First-principles data

1. La2 Mg1 N1 Tl1 [P4/mmm]: r²SCAN-L DOS near E_F (about ±0.2 eV) 0.321 states/eV per atom
2. Ni1 Ru2 Y3 [P4/mmm], +1% (110) biaxial strain: PBEsol DOS near E_F (about ±0.2 eV) 0.441 states/eV per atom, strain energy E_s 2.064 meV/atom, average in-plane normal stress (+ tensile, − compressive) 1.691 GPa
3. As1 Pt1 Zn1 [F-43m], constrained to the MgPtAs lattice: HSE06 DOS near E_F (about ±0.2 eV) 0.332 states/eV per atom, Fermi-surface average of v_F 8.971 10⁵ m/s
4. LaPd2Sn2 [C2/m]: HSE06 DOS near E_F (about ±0.2 eV) 0.425 states/eV per atom
5. Ag3 Cd2 [Immm], -3% [001] uniaxial strain: r²SCAN+D3(BJ) DOS near E_F (about ±0.2 eV) 0.267 states/eV per atom
6. Co3 Hf1 Zn2 [P4/mmm], constrained to the VCo₃Zn₂ lattice: LDA DOS near E_F (about ±0.2 eV) 0.487 states/eV per atom
7. Co1 Cu5 [P4/mmm], +1.5% [001] uniaxial strain: TASK DOS near E_F (about ±0.2 eV) 0.401 states/eV per atom, electron spin polarization in an energy window around E_F -40.34 %
8. Au1 In1 Sb2 [Pmm2]: HSE12s+SOC (remark: doubtful: the cells may differ in a second way, such as a distortion that only some of them made, so their differences needn't come from the stated change) DOS near E_F (about ±0.2 eV) 0.374 states/eV per atom, Fermi-surface average of v_F 10.18 10⁵ m/s
9. Ag1 In1 Sr1 [C2/m]: r2SCAN DOS near E_F (about ±0.2 eV) 0.511 states/eV per atom, isotropically averaged Drude plasma energy 3.664 eV, ρ × λ (directional average) 21.40 10⁻¹⁶ Ω m²
10. Ir2 Ta1 [Cmcm]: LDA (VWN)+SOC DOS near E_F (about ±0.2 eV) 0.736 states/eV per atom
11. Co1 Hf1 Zn1 [Cmcm], +0.75% [100] uniaxial strain: HSE06 DOS near E_F (about ±0.2 eV) 0.357 states/eV per atom, strain energy E_s 0.484 meV/atom, uniaxial normal stress (compression negative) 1.147 GPa
12. P4 Sr1 Zn2 [I4/mmm]: mBEEF DOS near E_F (about ±0.2 eV) 0.261 states/eV per atom
13. Na2NiZnO4 [P2/m], +2.4% uniaxial strain along [100], other dimensions held: AM05 DOS near E_F (about ±0.2 eV) 0.379 states/eV per atom
14. Ag5 Cd1 [F-43m]: r²SCAN-L DOS near E_F (about ±0.2 eV) 0.346 states/eV per atom
15. As1 Ba1 Pd1 [P-6m2]: LDA DOS near E_F (about ±0.2 eV) 0.635 states/eV per atom, Fermi-surface average of v_F 4.428 10⁵ m/s
16. Au1 Si1 Y1 [P-62m]: PBEsol DOS near E_F (about ±0.2 eV) 0.189 states/eV per atom, Hill-averaged shear modulus G_H 58.42 GPa, VRH Young's modulus 149.9 GPa, elastic stiffness constant C11 179.9 GPa, elastic stiffness constant C12 75.98 GPa, elastic stiffness constant C13 85.56 GPa